Simulation summary

crystal	case	method	Born effective charge Z* of Hf (average) [e]	Born effective charge Z* of O (average) [e]
HfO₂ (Pca2₁)	(011) film, equibiaxial strain +2% (tensile positive)	r2SCAN+rVV10	5.20	-2.60